V_N–2F complex near the interface of Si₃N₄ on the polar Al₀.₂₅Ga₀.₇₅N faces, 1.4 Å into the Al0.25Ga0.75N from interface 1, the metal face, (0001), of Al0.25Ga0.75N against Si3N4
functional: hybrid DFT (HSE06)
remark: one site in one model; a metastable level; this method missed its lab check
E(+1/0) − E_V, with E_V of Al₀.₂₅Ga₀.₇₅N: 3.54 eV
E(0/-1) − E_V, with E_V of Al₀.₂₅Ga₀.₇₅N: 2.72 eV

an O vacancy near the interface of SiO2 on the polar faces of Al0.25Ga0.75N, 4.1 Å into the amorphous SiO2 from interface 2, the N face, (000-1), of Al0.25Ga0.75N against SiO2, at a site bonded to 2 Si
functional: DFT (r2SCAN)
remark: one site in one model; the same calculation in HSE06 missed its lab check
E(+2/0) − E_V, with E_V of Al₀.₂₅Ga₀.₇₅N: 0.53 eV